{"compound": "zinc blende BeO", "method": "PBEsol", "⟨ε∞⟩": 3.139, "long-wavelength index of refraction (isotropic average)": 1.772, "linear birefringence (e-ray index minus o-ray index)": 0.000, "experiment": "BeO (bromellite, P63mc): refractive index 1.725, size of the birefringence 0.015 (at 589 nm); BeO (wurtzite, P63mc): electronic permittivity 2.95"}